Simulation summary

Formula	Space group	Theory	Remark	Mixing energy relative to CaPb2SnTe4 and CaPb2SnS4 in the P2/m structure [meV per atom]
SnPb2CaTe2S2	P2/m	r2SCAN meta-GGA	doubtful: the cell and its end members may not have kept one structure	83.36